Computed values

Compound & Symmetry & Theory & Remark & Formation enthalpy [eV per atom] \\
\hline
tetragonal V4TiC4 & I4/m & revTPSS & doubtful: it includes the strain energy of another functional's geometry & -0.69 \\
Ag4SiGeSe6 & Cm & BLYP & doubtful: it includes the strain energy of another functional's geometry & -0.21 \\
Al3BN2Sb2 & Cm & DFT-r2SCAN & - & -0.29 \\
tetragonal RuNi3Al4 & P4/mmm & OFR2 & - & -0.67 \\
OsBi2 & Pnnm & DFT-PBEsol & - & 0.43 \\
RbKAuP & P21/m & DFT-PBEsol & - & -0.46 \\
cubic YRhS & F-43m & RPA@r2SCAN & - & -1.10 \\
LaSb2O4Br & P4/mmm & DFT-HSE06 & - & -1.94 \\